First-principles data

HSE06 run on orthorhombic CuZnMg5Ca [Imm2] (remark: doubtful: the cell and its end members may not have kept one structure) finished: excess enthalpy over a mechanical mixture of Immm CaMg5Cu2 and Immm CaMg5Zn2 = 2.679 meV atom⁻¹